DFT results

According to RPBE, Cl at the Σ3 (112)[1-10] symmetric tilt grain boundary (coherent twin) in bcc W (1.36 solute atoms per nm²) (remark: the same calculation in r2SCAN missed its lab check) has a lowest segregation energy E_seg,min with respect to the most stable solute site in bulk W (negative if bound) of -0.76 eV.